First-principles data

According to HSE06 on r2SCAN geometries, a Zn atom (bonded to 4 O and 1 H; to 4 O without the defect; 1.87 Å from the defect) at interstitial H (charge -1; as H on metal; nearest metals Ga at 1.7 Å, Zn at 1.9 Å, Ga at 2.4 Å, Ga at 2.6 Å and Ga at 3.2 Å) in amorphous InGaZnO4 (cooled at 3 K/ps) (remark: such values missed their lab check; a learned potential made the glass; usually not the lowest form at this charge) has a quadrupole coupling C_Q of ⁶⁷Zn of 10.2 MHz.